First-principles data

| formula | symmetry | case | functional | bond length C-Ta (at the defect) [Å] |
|---|---|---|---|---|
| HfO2 | Pca2_1, #29 | C-Ta pair (CO–TaHf), C1-symmetric defect at the 4-fold O site, q = -3 | HSE06 at r2SCAN's lattice | 1.963 |